{"formula": "strontium hexafluorozirconate", "sg": "Fm-3m, #225", "xc": "PET-MAD-S 1.6 (machine-learned potential)", "Voigt–Reuss–Hill shear modulus [GPa]": 16.01, "Hill Young's modulus EH [GPa]": 43.56, "elastic tensor component C11 [GPa]": 137.3, "elastic tensor component C12 [GPa]": 9.63, "elastic tensor component C44 [GPa]": 2.92, "polycrystalline Poisson's ratio ν (Hill average)": 0.361}